Calculated properties

DD-r2SCANH gives Cs2KZrOF5 (I4mm) a computed band-gap energy of 9.1 eV.

HSE06@PBE gives SrCsH₃ (#221) (uniaxial strain ε = -1% along [001]) a computed minimum direct band gap of 3.773 eV.

r2SCAN+D3(BJ) gives C₄I₂F₆Te (#15) a computed minimum direct band gap of 2.467 eV.

LDA+SOC gives Ga3BN2P2 (P3m1) (at 9 GPa) a mean density of states in a window of roughly ±0.2 eV centred on EF of 0.130 states/eV per atom.